Computed values

Q: What does r²SCAN give for gallium substituting for tin (Ga$_{Sn}$) in monoclinic CCaLa$_{2}$Sn (P2/m) (1 in every 6 substituted)?
A: The DOS within ~0.4 eV of E$_{F}$ is 0.441 states/eV per atom.

Q: What does r²SCAN give for Ni substituting for Zn (6-fold site) in Au6Zn8Sn (R-3) (1 in 16)?
A: The DOS within ~0.4 eV of E$_{F}$ is 0.304 states/eV per atom.

Task: estimate the r2SCAN+rVV10 result for trigonal Fe$_{8}$Mo$_{3}$Ru (P3m1).
Answer: DOS within ~0.4 eV of E$_{F}$ 0.902 states/eV per atom, spin polarisation near the Fermi level -22.87 % and largest single-site spin moment (m$_{max}$) 2.777 Bohr magnetons

Task: estimate the LDA result for monoclinic Ba$_{2}$S$_{5}$SnSr$_{2}$ (Cm).
Answer: E$_{onset}$ (α = 10 μm⁻¹) 1.664 eV, refractive index n (λ = 589 nm) 2.387, refractive index n (λ = 193 nm) 1.896 and imaginary refractive index (193 nm) 1.591

Q: What does PET-OMat-S (machine-learned potential) give for CaPd4Ge2 (P42/mnm)?
A: The G$_{H}$ is 35.54 GPa, the Hill-averaged Young's modulus is 96.62 GPa, the elastic stiffness c11 is 142.1 GPa, the elastic stiffness c12 is 91.44 GPa, the elastic stiffness c13 is 103.7 GPa and the elastic stiffness c33 is 152.9 GPa.

Task: estimate the HSE06 result for monoclinic GeO$_{6}$Si$_{2}$ (C2/c).
Answer: theoretical smallest direct gap 6.755 eV

Task: estimate the LDA result for monoclinic GeS$_{5}$Sc$_{6}$ (C2/m).
Answer: DOS within ~0.4 eV of E$_{F}$ 0.461 states/eV per atom

Q: What does PBEsol give for orthorhombic CoGe$_{2}$Mo$_{2}$Ni (Pmc2$_{1}$)?
A: The mean atomic volume is 13.1 Å³/atom.

Task: estimate the LDA result for a neutral Al-on-Sb antisite (site 2 of 2) in Al4PAsSb2 (R3m) (32-atom cell, from the pure elements) (remark: doubtful: it includes the strain energy of another functional's geometry).
Answer: defect formation energy 2.04 eV

Q: What does SCAN+rVV10 give for rhodium substituting for zinc (Rh$_{Zn}$) in orthorhombic N$_{2}$SiZn (1 in every 8 substituted) (remark: doubtful: it includes the strain energy of another functional's geometry)?
A: The substitution energy E$_{sub}$ is 3.51 eV.

Q: What does r2SCAN+rVV10 give for Pb substituting for Ir in Mo3Ir (Pm-3n) (25% Pb)?
A: The DOS within ~0.4 eV of E$_{F}$ is 0.860 states/eV per atom.

Task: estimate the HSE06+D3(BJ) result for WReSSe3 (Pmn21).
Answer: DOS within ~0.4 eV of E$_{F}$ 0.371 states/eV per atom

Task: estimate the MS-PBEl result for a (010)-oriented slab of IrTi (film thickness ca. 8 Å, Miller indices {110} in the underlying tetragonal lattice, Ni substitution at the outermost Ir positions).
Answer: DOS within ~0.2 eV of E$_{F}$ 1.411 states/eV per atom

Q: What does r2SCAN+D3(BJ)-ATM give for a (100) slab of tetragonal Cs$_{2}$O$_{4}$U (I4/mmm) (6.6 Å slab)?
A: The γ$_{surf}$ is 0.62 J/m^2.

Task: estimate the PET-OMat-S (machine-learned potential) result for tetragonal Bi$_{2}$Ca$_{2}$CsRb (P4mm).
Answer: mean atomic volume 45.3 Å³/atom

Measurements on bulk GaN (adamantine) find a band gap of 3.4 eV (300 K).
Q: What does HSE12 give for a (110) slab of B1 GaN (10.5 Å slab)?
A: The theoretical band gap E$_{g}$ is 1.16 eV.

Q: What does PBEsol give for manganese substituting for iron (Mn$_{Fe}$) in trigonal Fe$_{3}$O$_{14}$SbSi$_{2}$Sr$_{3}$ (P321) (1 in every 6 substituted) (remark: not the ground state)?
A: The total magnetization of the cell is 27 Bohr magnetons and the largest single-site spin moment (m$_{max}$) is 3.696 Bohr magnetons.

Q: What does HSE06 give for monoclinic BeCdHg$_{3}$STe$_{4}$ (Pm)?
A: The E$_{f}$ is -0.32 eV atom⁻¹.

Q: What does HSE06 give for sulfur substituting for phosphorus (S$_{P}$) (3-fold site) in trigonal Cu$_{2}$Mg$_{3}$P$_{4}$Zn$_{2}$ (P$\bar{3}$m1) (1 in every 12 substituted)?
A: The DOS within ~0.4 eV of E$_{F}$ is 0.139 states/eV per atom.

Q: What does HSE06 give for tetragonal Br$_{4}$Cl$_{2}$NiRb$_{2}$ (I4/mmm)?
A: The theoretical widest gap in the density of states around E$_{F}$ is 0.798 eV and the theoretical HOMO-LUMO gap is 0.798 eV.

Task: estimate the HSEsol result for a (111) slab of cubic Cs$_{2}$I$_{6}$Po (Fm$\bar{3}$m) (20.3 Å slab).
Answer: CBM depth below vacuum 3.99 eV

Task: estimate the PBEsol result for a (100) slab of tetragonal Ag$_{2}$I$_{4}$Te (I4/m) (12.0 Å slab).
Answer: CBM depth below vacuum 5.05 eV

Task: estimate the SCAN result for rhenium substituting for titanium (Re$_{Ti}$) in L12 Rh$_{3}$Ti (Re doping level: 25%).
Answer: DOS within ~0.4 eV of E$_{F}$ 0.617 states/eV per atom

Task: estimate the HISS result for a (100) slab of monoclinic AlGa$_{4}$N$_{3}$P$_{2}$ (C2) (11.5 Å slab) (remark: doubtful: it includes the strain energy of another functional's geometry).
Answer: γ$_{surf}$ 2.31 J/m^2